Calculated properties

Compound & Symmetry & Method & Remark & Formation enthalpy [eV per atom] \\
\hline
Sr₃W₂O₉ & R3̄m & PBEsol+D3(BJ) & - & -2.81 \\
ordered PtSn₀.₅Si₀.₅S & P2₁ & PBEsol & - & -0.69 \\
Au2InAlTe4 & I-4 & r2SCAN & - & -0.32 \\
W5NbAl2 & P-4m2 & HSE06 & - & -0.12 \\
MgSc2In & P4/mmm & HSE06 & doubtful: it includes the strain energy of another functional's geometry & -0.36 \\
Cs2MgC2O6 & R-3m & PBEsol & doubtful: it relaxed to a cell whose proportions differ from the given one's by over 8% & -1.93 \\
SnV₂O₆ & C2/c & HSE06 & - & -2.06 \\
Ga₅NP₄ & R3m & PET-OMAD-S+D3(BJ) (machine-learned potential) & - & -0.29 \\
Hf₂ZrNbN₄ & P3m1 & PBEsol & - & -1.70 \\
La₄Se₃OAt₄ & Cm & rVV10 & - & -1.93 \\
BaCoNiP2 & I-4m2 & SevenNet-0 (machine-learned potential) & - & -0.85 \\
CaZn₂La & Fm3̄m & r2SCAN & - & -0.32 \\